Simulation summary

At the rev-vdW-DF2 level, SiH3CH3* on ScSi(010) (Sc/Si termination, cell with c < a < b) shows a nearest-neighbour Si_ads–Sc_surf distance of 2.86 angstrom, a nearest-neighbour H_ads–Sc_surf distance of 1.95 angstrom, a C–H bond length in the adsorbate of 1.10 angstrom, a C–Si bond length in the adsorbate of 1.90 angstrom and a r_max(Si–H), adsorbate-internal bonds of 1.66 angstrom.